DFT results

compound  symmetry  system  theory  result
2H-AlN  -  point defect Sr_Al, charge +1, spin 1, about Cs symmetry, nucleus: Al with 4 N at 1.85 to 1.90 Å, 1.9 Å from the atom with the most spin, mean of 4 alike  DFT-HSE06  ²⁷Al quadrupolar coupling constant 6.55 MHz; EFG asymmetry parameter η 0.81; Voronoi spin population of the atom -0.005 electrons; atomic s spin population ρs (PAW sphere) -0.003 electrons; integrated p spin density inside the atomic PAW sphere -0.006 electrons; integrated d spin density inside the atomic PAW sphere 0.003 electrons
α-Al2O3  R-3c  interstitial W, charge +2, spin 1, about S6 symmetry, nucleus: Al with 6 O at 1.78 to 2.18 Å, 2.31 Å from the atom with the most spin, mean of 2 alike  r2SCAN on HSE06 geometries  ²⁷Al quadrupolar coupling constant -9.43 MHz; Voronoi spin population of the atom 0.002 electrons